DFT results

r2SCAN run on NbCr2Pd9 (P4/mmm), neutral Pd-on-Nb antisite, 48-atom cell, from the pure elements finished: formation energy E_f = 1.81 eV
HSE06 run on BaMg₂O₃ (Immm) finished: V/N = 13.2 Å3/atom
SG4 run on Zr₂NiS₄(010) (Cm), t_film = 7.3 Å finished: IP = 4.62 eV
r2SCAN run on Sr₂Ru₂As₂N (C2/m), Ge on the As site (Ge(As)), sublattice concentration 1/8 finished: D(E) averaged from about 0.4 eV below to about 0.4 eV above EF = 0.476 states/eV per atom